Formula & Space group & Functional & Result \\
\hline
ScMg$_2$Rh & P4mm, no. 99 & r²SCAN & average QTAIM atomic volume of Sc 12.7 Å^3; average QTAIM atomic volume of Mg 16.2 Å^3; average QTAIM atomic volume of Rh 32.8 Å^3 \\
SrIn$_2$P$_2$ & P6$_3$/mmc, no. 194 & r2SCAN+rVV10 shifted to the HSE06 gap & ordinary refractive index at 589 nm 3.62; refractive index n$_c$ at 589 nm 3.75 \\
LaNi2SbP & P4/nmm & r²SCAN & unsigned quadrupole coupling constant (QCC) of Sb 75.7 MHz; highest ν$_{NQR}$(Sb) 22.7 MHz; electric field gradient V$_{zz}$ at P -4.01 ×10²¹ V/m²; EFG asymmetry parameter η at the P site 0.00 \\
Nb$_2$VRu$_3$ & P4/mmm, no. 123 & r²SCAN & bulk resistivity times mean free path along the axis where the product is largest 15.0 ×10⁻¹⁶ Ω m² \\